Relaxed structures from a DFT study of an ordered monolayer of the thiol C18H38S (R-SH → RS* + H*, R = octadecyl, H* on a surface anion) on bare α-Al2O3(1-102)

They can include metastable forms, forms that only their symmetry keeps from distorting, and reference structures, such as a clean host or a free molecule. Many lattices were held, and may come from another functional. Learned potentials proposed many of the starting structures, and made any amorphous part.

A slab (12 Al, 18 C, 38 H, 18 O and 1 S atoms), relaxed in rev-vdW-DF2 with the first 10 atoms held:
87
Lattice="4.1846 -2.2544 0 2.4292 4.5089 0 0 0 54" pbc="T T F"
O 1.942 0.214 1
O 2.412 2.869 1
Al 1.066 1.7 1.405
Al 4.136 2.955 1.405
O 3.613 -1.349 1.92
O 4.373 1.151 1.92
Al 2.884 0.315 2.686
Al 6.163 1.457 2.686
O 1.775 1.754 3.135
O 3.791 3.577 3.135
O 3.475 -0.104 4.428
O 5.488 1.717 4.429
Al 5.288 -0.2 4.82
Al 4.408 3.176 4.816
O 1.231 0.344 5.534
O 2.911 2.346 5.541
Al 3.035 0.638 6.24
Al 2.172 4.017 6.262
O 2.839 -1.285 6.61
O 4.846 0.544 6.629
O 2.335 0.898 7.947
O 2.762 3.621 7.959
Al 2.134 -1.026 8.31
Al 5.46 0.138 8.372
O 3.938 -0.693 9.141
O 4.694 1.805 9.107
Al 3.132 1.002 9.649
Al 6.457 2.021 9.946
O 1.717 -0.202 10.148
O 2.179 2.431 10.078
H 2.083 -0.779 10.929
H 3.845 1.226 11.741
S 5.785 2.693 12.054
C 4.548 1.453 12.579
H 5.052 0.504 12.816
H 1.954 0.78 13.432
H 3.259 2.946 13.448
C 3.728 1.99 13.748
C 2.663 1.016 14.25
H 3.135 0.054 14.521
H 4.424 2.238 14.572
H 4.308 -1.896 15.16
H 1.413 2.525 15.178
C 1.892 1.565 15.45
C 0.833 0.599 15.977
H 1.314 -0.361 16.249
H 2.603 1.81 16.264
H 3.763 -0.157 16.911
H 4.913 2.174 16.922
C 4.252 -1.113 17.183
C 5.633 2.426 17.726
H 0.784 1.393 17.989
H 6.121 1.47 17.998
H 1.954 -0.583 18.663
H 3.102 1.75 18.674
C 4.871 2.969 18.934
C 3.823 2 19.478
H 3.161 -1.289 19.739
H 4.31 1.044 19.749
H 1.291 1.326 20.43
H 2.574 3.5 20.416
C 3.062 2.544 20.687
C 2.015 1.575 21.233
H 2.503 0.618 21.5
H 3.782 2.795 21.49
H 3.672 -1.354 22.198
H 4.955 0.819 22.177
C 1.259 2.117 22.445
C 4.4 -1.106 22.997
H 1.984 2.368 23.245
H 0.704 0.191 23.261
H 3.167 0.396 23.952
H 4.297 2.747 23.959
C 3.65 -0.565 24.213
C 5.031 2.976 24.757
H 4.377 -0.325 25.015
H 5.514 2.012 25.003
H 1.378 -0.043 25.748
H 2.501 2.32 25.715
C 4.289 3.498 25.988
C 3.237 2.524 26.516
H 3.717 1.552 26.734
H 2.592 -0.789 26.791
H 6.206 1.745 27.569
C 2.517 3.033 27.763
H 1.746 2.323 28.106
H 3.226 3.185 28.593

A slab (12 Al, 18 C, 38 H, 18 O and 1 S atoms), relaxed in rev-vdW-DF2 with the first 10 atoms held:
87
Lattice="4.1846 -2.2544 0 2.4292 4.5089 0 0 0 54" pbc="T T F"
O 1.942 0.214 1
O 2.412 2.869 1
Al 1.066 1.7 1.405
Al 4.136 2.955 1.405
O 3.613 -1.349 1.92
O 4.373 1.151 1.92
Al 2.884 0.315 2.686
Al 6.163 1.457 2.686
O 1.775 1.754 3.135
O 3.791 3.577 3.135
O 3.473 -0.106 4.43
O 5.488 1.72 4.429
Al 5.285 -0.205 4.816
Al 4.411 3.182 4.821
O 1.23 0.341 5.54
O 2.911 2.348 5.533
Al 2.164 4.015 6.24
Al 3.033 0.646 6.262
O 2.847 -1.287 6.632
O 4.852 0.54 6.612
O 2.768 3.571 7.946
O 2.375 0.921 7.955
Al 1.272 2.343 8.313
Al 2.173 -0.988 8.374
O 3.98 -0.718 9.119
O 4.746 1.787 9.149
Al 2.414 4.291 9.638
Al 3.202 0.88 9.98
O 1.697 -0.205 10.073
O 2.199 2.461 10.173
H 1.478 2.412 10.942
H 4.376 2.903 11.914
S 4.117 0.476 12.06
C 4.477 2.162 12.723
H 5.526 2.175 13.064
H 2.492 2.397 13.54
H 1.18 0.148 13.618
C 3.54 2.504 13.878
C 1.348 -0.595 14.422
H 2.412 -0.483 14.705
H 3.672 1.761 14.688
H 6.011 1.865 15.349
H 4.681 -0.374 15.35
C 2.892 4.245 15.623
C 0.687 1.149 16.161
H 1.753 1.273 16.432
H 3.078 3.51 16.432
H 2.931 -0.889 17.098
H 4.048 1.378 17.12
C 3.998 -0.772 17.37
C 4.232 0.633 17.921
H 4.184 -1.514 18.172
H 5.299 0.75 18.194
H 2.291 0.848 18.854
H 3.41 3.113 18.886
C 3.357 0.963 19.129
C 3.589 2.367 19.686
H 3.539 0.217 19.928
H 4.655 2.481 19.965
H 0.324 0.335 20.65
H 1.644 2.577 20.611
C 2.709 2.694 20.891
C 2.936 4.098 21.449
H 1.572 -0.293 21.727
H 2.889 1.948 21.691
H 3.85 -0.192 22.42
H 5.176 2.049 22.378
C 6.241 2.167 22.656
C 4.04 -0.94 23.216
H 0.923 1.434 23.486
H 2.24 3.674 23.453
H 2.103 -0.742 24.163
H 3.192 1.53 24.192
C 3.17 -0.62 24.431
C 3.4 0.784 24.986
H 3.365 -1.365 25.227
H 4.471 0.909 25.236
H 1.479 0.987 25.97
H 2.569 3.253 25.961
C 2.552 1.109 26.216
C 2.791 2.518 26.757
H 2.762 0.368 27.013
H 3.865 2.642 26.987
H 5.066 0.472 27.793
C 1.959 2.835 27.999
H 2.132 3.864 28.352
H 2.209 2.149 28.826

A slab (12 Al, 18 C, 38 H, 18 O and 1 S atoms), relaxed in rev-vdW-DF2 with the first 10 atoms held:
87
Lattice="4.1846 -2.2544 0 2.4292 4.5089 0 0 0 54" pbc="T T F"
O 1.942 0.214 1
O 2.412 2.869 1
Al 1.066 1.7 1.405
Al 4.136 2.955 1.405
O 3.613 -1.349 1.92
O 4.373 1.151 1.92
Al 2.884 0.315 2.686
Al 6.163 1.457 2.686
O 1.775 1.754 3.135
O 3.791 3.577 3.135
O 3.473 -0.105 4.43
O 5.488 1.721 4.429
Al 5.285 -0.205 4.816
Al 4.41 3.182 4.821
O 1.23 0.342 5.54
O 2.911 2.348 5.534
Al 2.164 4.015 6.24
Al 3.033 0.645 6.26
O 2.844 -1.288 6.63
O 4.852 0.541 6.612
O 2.767 3.574 7.948
O 2.375 0.919 7.952
Al 1.273 2.342 8.31
Al 2.172 -0.984 8.374
O 3.976 -0.718 9.104
O 4.742 1.792 9.156
Al 2.413 4.297 9.64
Al 3.21 0.88 9.975
O 1.696 -0.199 10.08
O 2.182 2.454 10.147
H 1.498 2.359 10.921
H 2.416 -1.019 12.124
S 4.155 0.67 12.064
C 3.103 -0.608 12.878
H 3.757 -1.421 13.231
H 1.798 0.912 13.679
H 2.995 3.24 13.809
C 2.309 -0.004 14.033
C 3.714 3.522 14.603
H 3.005 0.326 14.828
H 4.22 2.58 14.888
H 4.228 -1.725 15.534
H 5.365 0.62 15.539
C 2.955 4.079 15.807
C 1.899 3.116 16.347
H 1.244 -0.181 16.614
H 2.381 2.156 16.617
H 3.555 0.191 17.307
H 4.84 2.365 17.288
C 5.327 1.408 17.557
C 4.28 0.441 18.108
H 4.767 -0.516 18.377
H 6.05 1.658 18.359
H 3.036 1.944 19.048
H 1.756 -0.232 19.075
C 3.526 0.988 19.319
C 2.481 0.021 19.874
H 2.97 -0.934 20.145
H 4.251 1.242 20.118
H 1.241 1.527 20.812
H 2.384 3.864 20.841
C 1.728 0.571 21.084
C 3.111 4.116 21.639
H 2.454 0.824 21.883
H 3.598 3.159 21.909
H 3.629 -1.141 22.582
H 4.77 1.199 22.614
C 4.117 -2.098 22.852
C 5.501 1.446 23.41
H 0.66 0.408 23.649
H 1.804 2.742 23.673
H 2.973 0.793 24.383
H 4.273 2.95 24.369
C 4.757 1.989 24.63
C 3.71 1.022 25.178
H 4.195 0.057 25.42
H 5.488 2.229 25.427
H 1.193 0.35 26.151
H 2.485 2.505 26.177
C 2.975 1.541 26.414
C 1.932 0.56 26.948
H 2.42 -0.408 27.165
H 3.71 1.766 27.212
H 4.895 -0.227 28.005
C 1.212 1.064 28.198
H 0.448 0.349 28.543
H 1.924 1.221 29.026

A slab (36 Al, 36 C, 76 H, 54 O and 2 S atoms), relaxed in rev-vdW-DF2 with the first 30 atoms held:
204
Lattice="-5.94 9.0178 0 -6.6137 -2.2544 0 0 0 54" pbc="T T F"
O -4.201 0.615 1
O -2.243 2.468 1
O -8.386 2.869 1
O -6.427 4.723 1
O -10.612 6.977 1
O -5.957 7.378 1
Al -5.548 -0.554 1.405
Al -2.478 0.701 1.405
Al -6.662 2.955 1.405
Al -3.119 3.955 1.405
Al -10.847 5.209 1.405
Al -7.303 6.209 1.405
O -7.185 -1.349 1.92
O -6.425 1.151 1.92
O -4.756 3.16 1.92
O -8.941 5.415 1.92
O -3.996 5.66 1.92
O -8.181 7.914 1.92
Al -7.914 0.315 2.686
Al -4.635 1.457 2.686
Al -8.82 3.712 2.686
Al -5.485 4.824 2.686
Al -9.669 7.078 2.686
Al -6.391 8.221 2.686
O -4.839 -0.501 3.135
O -2.823 1.323 3.135
O -9.023 1.754 3.135
O -7.008 3.577 3.135
O -11.192 5.831 3.135
O -6.594 6.263 3.135
O -7.322 -0.104 4.434
O -5.311 1.721 4.431
O -9.494 3.976 4.427
O -4.898 4.405 4.427
O -9.08 6.658 4.431
O -7.067 8.485 4.43
Al -5.506 -0.205 4.823
Al -2.206 0.927 4.821
Al -6.387 3.183 4.82
Al -3.086 4.305 4.814
Al -10.573 5.436 4.822
Al -7.268 6.567 4.816
O -3.7 0.093 5.532
O -7.888 2.352 5.537
O -2.951 2.6 5.539
O -7.14 4.857 5.54
O -5.459 6.86 5.534
O -11.324 7.102 5.535
Al -7.75 0.642 6.248
Al -4.453 1.765 6.245
Al -8.631 4.022 6.238
Al -5.35 5.161 6.257
Al -9.519 7.405 6.256
Al -6.196 8.522 6.251
O -5.937 0.54 6.632
O -1.339 0.968 6.636
O -5.53 3.232 6.626
O -3.531 5.06 6.599
O -9.706 5.471 6.633
O -7.698 7.305 6.618
O -4.233 -1.349 7.931
O -8.441 0.954 7.932
O -3.833 1.362 7.932
O -8.044 3.58 7.958
O -5.992 5.434 7.965
O -5.593 8.081 7.958
Al -9.583 2.381 8.285
Al -7.115 6.858 8.333
Al -5.268 0.09 8.37
Al -2.046 1.2 8.363
Al -6.19 3.528 8.371
Al -10.36 5.803 8.391
O -6.821 -0.697 9.106
O -6.095 1.807 9.133
O -4.385 3.771 9.109
O -8.579 6.048 9.139
O -1.851 -0.476 9.163
O -10.239 4.028 9.177
Al -7.652 0.927 9.628
Al -5.947 8.817 9.64
Al -4.185 1.991 9.729
Al -8.381 4.303 9.663
Al -5.168 5.378 9.968
Al -9.42 7.733 10.05
O -4.437 0.233 10.087
O -2.424 2.074 10.085
O -6.667 4.307 10.084
O -10.857 6.56 10.088
O -8.555 2.445 10.198
O -6.161 6.963 10.188
H -9.279 2.33 10.937
H -6.867 6.95 10.947
H -5.362 2.873 11.22
H -9.435 5.263 11.607
S -4.247 4.848 12.063
S -8.428 7.421 12.114
H -6.991 1.361 12.213
C -4.828 3.108 12.17
H -3.964 2.442 12.334
C -8.864 5.667 12.475
H -7.919 5.111 12.586
H -11.616 5.526 12.652
H -6.664 3.683 13.108
C -6.547 1.534 13.219
C -5.887 2.912 13.247
H -11.141 7.096 13.324
H -5.797 0.734 13.36
H -2.178 2.079 13.383
C -11.168 6.01 13.541
C -9.737 5.508 13.718
H -9.751 4.434 13.983
H -8.406 2.221 14.069
H -6.187 6.093 14.069
H -5.442 3.096 14.241
C -7.647 1.44 14.273
C -1.723 2.338 14.36
H -7.585 -0.704 14.555
H -4.019 0.739 14.646
H -9.259 6.042 14.558
H -6.395 8.548 14.622
C -5.444 8 14.757
C -5.797 6.532 15.007
H -7.212 1.687 15.261
H -3.507 3.137 15.279
H -4.895 5.943 15.265
H -7.637 4.512 15.379
C -2.78 2.32 15.462
C -3.526 0.997 15.604
H -11.582 6.166 15.663
H -2.801 0.181 15.789
H -7.714 7.027 15.846
H -5.836 -0.512 15.921
C -6.845 6.39 16.108
C -7.338 4.964 16.343
H -2.296 2.569 16.427
H -5.272 1.853 16.556
H -9.434 3.107 16.561
C -4.557 1.024 16.731
H -6.512 4.336 16.731
C -5.326 -0.284 16.876
H -9.319 5.589 16.928
H -4.608 -1.113 17.039
H -6.453 6.804 17.057
H -1.003 0.434 17.183
C -8.519 4.921 17.309
C -9.107 3.531 17.531
H -4.049 1.265 17.686
H -7.072 0.55 17.845
H -4.587 3.967 17.831
H -8.321 2.85 17.914
C -6.35 -0.276 18.009
C -0.496 0.661 18.139
H -4.459 6.473 18.101
H -8.215 5.35 18.283
H -12.324 6.6 18.296
H -2.766 -0.908 18.429
C -10.283 3.552 18.503
C -4.266 4.431 18.783
H -5.842 -0.045 18.965
H -2.251 1.466 19.113
H -6.376 2.647 19.087
H -3.48 3.765 19.194
C -1.52 0.648 19.271
H -6.227 5.149 19.343
C -2.263 -0.681 19.389
H -9.961 4.011 19.457
H -7.468 7.522 19.542
H -10.426 6.708 19.684
C -5.445 4.48 19.752
C -6.048 3.109 20.038
H -1.016 0.876 20.23
H -4.043 0.081 20.358
H -8.097 1.286 20.363
H -5.262 2.44 20.442
C -3.289 -0.715 20.52
H -8.025 3.787 20.596
C -9.933 6.953 20.645
H -5.119 4.943 20.703
H -9.173 6.162 20.805
H -5.568 7.612 20.87
C -7.223 3.147 21.013
C -7.783 1.759 21.313
H -2.792 -0.47 21.478
H -3.244 2.205 21.526
H -5.765 -1.312 21.635
H -6.972 1.118 21.715
C -11.69 5.551 21.841
C -10.963 6.894 21.771
H -3.138 4.684 21.907
H -6.906 3.633 21.957
H -10.943 4.744 21.967
C -8.959 1.756 22.287
C -2.933 2.615 22.504
H -10.464 7.097 22.739
H -2.139 1.94 22.875
H -6.858 8.529 22.869
H -6.643 6.765 22.96
C -6.107 7.728 22.966
H -4.92 3.269 23.117
H -8.638 2.18 23.258
C -4.118 2.598 23.467
H -4.547 1.588 23.566
H -5.628 7.841 23.952
H -3.818 2.937 24.472

A slab (36 Al, 36 C, 76 H, 54 O and 2 S atoms), relaxed in rev-vdW-DF2 with the first 30 atoms held:
204
Lattice="-5.94 9.0178 0 -6.6137 -2.2544 0 0 0 54" pbc="T T F"
O -4.201 0.615 1
O -2.243 2.468 1
O -8.386 2.869 1
O -6.427 4.723 1
O -10.612 6.977 1
O -5.957 7.378 1
Al -5.548 -0.554 1.405
Al -2.478 0.701 1.405
Al -6.662 2.955 1.405
Al -3.119 3.955 1.405
Al -10.847 5.209 1.405
Al -7.303 6.209 1.405
O -7.185 -1.349 1.92
O -6.425 1.151 1.92
O -4.756 3.16 1.92
O -8.941 5.415 1.92
O -3.996 5.66 1.92
O -8.181 7.914 1.92
Al -7.914 0.315 2.686
Al -4.635 1.457 2.686
Al -8.82 3.712 2.686
Al -5.485 4.824 2.686
Al -9.669 7.078 2.686
Al -6.391 8.221 2.686
O -4.839 -0.501 3.135
O -2.823 1.323 3.135
O -9.023 1.754 3.135
O -7.008 3.577 3.135
O -11.192 5.831 3.135
O -6.594 6.263 3.135
O -7.326 -0.106 4.43
O -5.311 1.722 4.428
O -9.496 3.976 4.432
O -4.892 4.406 4.433
O -9.083 6.658 4.428
O -7.066 8.483 4.428
Al -5.514 -0.197 4.815
Al -2.204 0.926 4.822
Al -6.39 3.18 4.82
Al -3.077 4.302 4.824
Al -10.573 5.439 4.82
Al -7.271 6.56 4.813
O -3.704 0.096 5.532
O -7.885 2.346 5.533
O -2.954 2.593 5.539
O -7.136 4.855 5.537
O -5.459 6.862 5.536
O -11.326 7.109 5.537
Al -8.64 4.021 6.24
Al -5.324 5.154 6.245
Al -6.201 8.529 6.241
Al -7.762 0.639 6.259
Al -4.442 1.756 6.252
Al -9.536 7.414 6.257
O -5.942 0.54 6.615
O -1.339 0.961 6.634
O -5.523 3.225 6.63
O -3.511 5.051 6.633
O -9.711 5.486 6.635
O -7.717 7.313 6.601
O -8.413 0.909 7.938
O -8.015 3.616 7.925
O -6.018 5.468 7.931
O -4.238 -1.335 7.955
O -3.843 1.318 7.959
O -5.614 8.083 7.959
Al -5.347 0.089 8.331
Al -7.165 6.896 8.294
Al -2.004 1.279 8.392
Al -9.464 2.341 8.364
Al -6.221 3.45 8.354
Al -10.372 5.799 8.385
O -6.822 -0.72 9.131
O -6.037 1.776 9.14
O -4.397 3.816 9.097
O -10.272 4.066 9.146
O -1.869 -0.487 9.177
O -8.569 6.029 9.154
Al -5.228 5.445 9.622
Al -4.201 2.052 9.664
Al -8.365 4.24 9.689
Al -5.949 8.808 9.653
Al -7.667 0.958 9.993
Al -9.35 7.634 10.036
O -2.489 2.039 10.072
O -8.619 2.488 10.088
O -6.614 4.328 10.081
O -10.855 6.568 10.088
O -4.407 0.2 10.195
O -6.12 6.956 10.212
H -5.131 0.166 10.945
H -6.827 6.868 10.972
H -4.868 2.969 11.541
S -6.722 0.504 12.027
S -8.434 7.097 12.095
H -7.204 2.849 12.316
H -2.43 0.498 12.426
H -9.774 2.643 12.5
C -5.068 2.743 12.617
C -6.466 2.162 12.756
H -6.038 8.938 12.913
H -4.3 2.025 12.954
H -5.659 4.798 12.956
C -2.242 -0.374 13.074
C -4.962 4.055 13.395
C -3.557 4.642 13.503
C -0.852 -0.269 13.703
H -6.702 2.065 13.827
H -8.231 4.433 13.846
H -3.014 -0.388 13.861
H -2.872 3.867 13.903
H -10.735 4.433 13.96
H -5.471 -0.684 14.159
H -6.514 7.789 14.173
H -1.353 1.735 14.329
C -10.152 3.611 14.422
H -5.34 3.867 14.419
C -0.805 0.864 14.737
C -8.754 4.113 14.767
C -6.003 -0.935 15.096
H -4.241 1.223 15.162
H -8.165 3.273 15.19
H -6.794 6.002 15.263
H -9.301 6.127 15.318
H -4.065 5.608 15.363
H -5.438 -1.767 15.556
H -1.35 0.554 15.648
H -6.704 1.036 15.65
C -8.76 5.268 15.764
C -5.986 0.281 16.028
C -4.608 0.929 16.166
H -2.826 3.092 16.244
C -7.357 5.711 16.17
H -3.884 0.179 16.542
H -5.446 7.675 16.549
H -6.809 4.849 16.6
H -5.303 2.91 16.696
H -9.332 4.975 16.667
H -7.958 7.699 16.759
H -6.364 -0.004 17.028
C -4.592 2.152 17.084
C -3.208 2.785 17.238
C -7.351 6.867 17.167
H -7.976 2.645 17.47
C -5.949 7.38 17.49
H -2.498 2.018 17.609
H -3.857 4.777 17.789
H -10.704 7.181 17.758
H -5.341 6.553 17.908
H -0.654 0.344 18.066
H -4.977 1.866 18.082
H -7.859 6.554 18.1
C -3.193 3.984 18.188
C -8.412 2.31 18.431
C -5.94 8.559 18.463
C -11.159 6.874 18.72
H -7.744 1.507 18.8
H -6.543 4.382 18.801
H -3.412 -0.035 18.917
H -9.043 4.289 19.042
H -10.504 6.073 19.118
H -3.633 3.683 19.158
H -5.9 -0.176 19.305
C -8.406 3.469 19.43
H -6.397 8.249 19.422
C -5.213 -0.959 19.684
C -7.01 4.015 19.735
C -3.827 -0.35 19.894
H -2.01 1.747 20.091
H -6.363 3.19 20.091
H -5.16 6.047 20.126
H -9.078 7.886 20.273
H -8.881 3.138 20.373
H -7.672 5.956 20.427
H -4.505 1.622 20.469
H -5.631 -1.275 20.659
C -7.013 5.136 20.776
C -3.822 0.839 20.855
C -2.434 1.443 21.069
C -5.622 5.699 21.07
H -7.2 1.285 21.275
H -4.969 4.885 21.444
H -10.422 5.529 21.37
H -1.752 0.664 21.464
H -3.107 3.422 21.612
H -7.467 4.763 21.714
H -6.305 7.646 21.721
H -4.241 0.527 21.831
C -2.433 2.643 22.016
C -5.626 6.847 22.08
C -7.653 0.978 22.232
C -10.855 5.191 22.331
H -9.054 7.334 22.585
H -6.977 0.237 22.692
H -10.174 4.401 22.707
H -5.621 -1.88 22.944
H -7.679 1.861 22.89
H -2.866 2.34 22.987
H -6.056 6.496 23.038
C -10.866 6.361 23.316
C -9.483 6.974 23.535
H -8.781 6.233 23.951
H -3.58 -1.19 24.23
H -11.282 6.021 24.282
